Simulation summary

When an unsupported 5-cation-layer (111) slab cleaved from ferroelectric o-HfO2 (Pca21) (polar along c, 1 N_O (positive face) and 1 F_O (negative face) per 45 Å² surface cell) is calculated with r²SCAN+rVV10 (remark: not checked against measurements), the mean d(M–O_4c) at the P⁻ surface is 2.17 angstrom and the mean net atomic charge from Bader analysis for oxygen bonded to 4 cations on the face at the negative end of the polarisation is -1.33 e.
When an unsupported 5-cation-layer (111) slab cleaved from ferroelectric o-Hf0.5Zr0.5O2 (Pca21) ([001] polar axis, Hf and Zr on alternating atomic planes, HF adsorbed on both surfaces at 4 per 45 Å² each) is calculated with r²SCAN+rVV10 (remark: not checked against measurements), the mean d(M–O_4c) at the P⁻ surface is 2.18 angstrom, the mean net atomic charge from Bader analysis for oxygen bonded to 4 cations on the face at the negative end of the polarisation is -1.34 e, the mean Bader charge of H2O bound to no cations (at the polarization's negative face) is 0.06 e, the mean M–(μ_1-H2O) distance on the P− side is 2.14 angstrom and the mean net charge from Bader analysis of H2O with 1 cation neighbour on the polarisation's negative face is 0.04 e.